DFT results

When Si3N4 (amorphous) is measured, the band gap is 5.0 eV (approximate value). When willemite-II silicon nitride is calculated with RPBE, the calculated maximum bandgap in the neighbourhood of the Fermi energy is 4.133 eV and the calculated gap between the highest occupied and lowest unoccupied levels is 4.133 eV.
Experiment gives unstrained ZnSe0.5Te0.5 (alloy, F-43m) a band gap of 2.3 eV. When ordered ZnSe0.5Te0.5 [R3m] (under +0.5% of biaxial strain in the (0001) plane ({111} on the underlying cubic axes)) is calculated with HSEsol, the calculated maximum bandgap in the neighbourhood of the Fermi energy is 1.549 eV and the calculated gap between the highest occupied and lowest unoccupied levels is 1.549 eV.
We ran HSE06@PBE on In3GaAl2N6 [P1] and found that its calculated maximum bandgap in the neighbourhood of the Fermi energy is 2.024 eV and its calculated gap between the highest occupied and lowest unoccupied levels is 2.024 eV.
We ran HSE06@PBE on Mg2ZnO3 [P-3m1] and found that its calculated maximum bandgap in the neighbourhood of the Fermi energy is 4.985 eV and its calculated gap between the highest occupied and lowest unoccupied levels is 4.985 eV.
In the lab, undoped Ta2O5 (phase not stated) shows a band gap of 4.2 eV (300 K). When N substituting for O (site 2 of 3) in Ta2O5 [Cmmm] (5% N) is calculated with GGA-PBE, the calculated maximum bandgap in the neighbourhood of the Fermi energy is 1.339 eV and the calculated gap between the highest occupied and lowest unoccupied levels is 0.803 eV.
When ordered InAs0.25P0.75 [P-43m] is calculated with r²SCAN, the calculated maximum bandgap in the neighbourhood of the Fermi energy is 0.772 eV and the calculated gap between the highest occupied and lowest unoccupied levels is 0.772 eV.
When GeSb4Te7 (amorphous) is measured, the optical gap is 0.5 eV (film, optical transmission). We ran r²SCAN+rVV10 on Pb substituting for Sb (site 1 of 2) in hexagonal GeSb4Te7 [P-3m1] (1 in 16) and found that its calculated maximum bandgap in the neighbourhood of the Fermi energy is 0.230 eV and its calculated gap between the highest occupied and lowest unoccupied levels is 0.000 eV.
When a neutral Cd-site vacancy (V_Cd) in spinel cadmium indate (28-atom cell) is calculated with GGA-PBEsol, the calculated maximum bandgap in the neighbourhood of the Fermi energy is 0.986 eV and the calculated gap between the highest occupied and lowest unoccupied levels is 0.000 eV.
Experiment gives undoped SiC (4H, P63mc) a band gap of 3.26 eV (300 K). When N substituting for C (site 1 of 2) in 4H-SiC [P63mc] (under -1.5% of biaxial strain in the (0001) plane, 6.25% N) is calculated with GGA-PBE, the calculated maximum bandgap in the neighbourhood of the Fermi energy is 1.700 eV and the calculated gap between the highest occupied and lowest unoccupied levels is 0.000 eV.
When Ge substituting for Sc in GaScAl2O6 [R3] (1 in 4) is calculated with GGA-PBE, the calculated maximum bandgap in the neighbourhood of the Fermi energy is 2.721 eV and the calculated gap between the highest occupied and lowest unoccupied levels is 0.244 eV.
Experiment gives undoped LiTaO3 (R3c) a band gap of 4.7 eV. When a neutral O vacancy in ferroelectric LiTaO3 [R3c] (40-atom cell) is calculated with HSE06@PBE, the calculated maximum bandgap in the neighbourhood of the Fermi energy is 3.925 eV and the calculated gap between the highest occupied and lowest unoccupied levels is 1.443 eV.
We ran GGA-PBE on TiSi3O8 [C2/m] and found that its calculated maximum bandgap in the neighbourhood of the Fermi energy is 1.765 eV and its calculated gap between the highest occupied and lowest unoccupied levels is 1.765 eV.
We ran HSEsol on As substituting for Se in Mg6S5Se [P3m1] (1 in 4) and found that its calculated maximum bandgap in the neighbourhood of the Fermi energy is 2.138 eV and its calculated gap between the highest occupied and lowest unoccupied levels is 0.000 eV.
When ordered GaSe0.875S0.125 [P3m1] is calculated with GLLB-SC, the calculated maximum bandgap in the neighbourhood of the Fermi energy is 1.552 eV and the calculated gap between the highest occupied and lowest unoccupied levels is 1.552 eV.
When Sb substituting for As (site 2 of 3) in Ga4AlP2As3 [Cm] (1 in 9) is calculated with PBEsol+D3, the calculated maximum bandgap in the neighbourhood of the Fermi energy is 0.769 eV and the calculated gap between the highest occupied and lowest unoccupied levels is 0.769 eV.
We ran GGA-PBEsol on a Bi-for-Sn substitution (Bi_Sn) in Mg2SnGeO6 [R3] (1 in 4) and found that its calculated maximum bandgap in the neighbourhood of the Fermi energy is 1.309 eV and its calculated gap between the highest occupied and lowest unoccupied levels is 0.000 eV.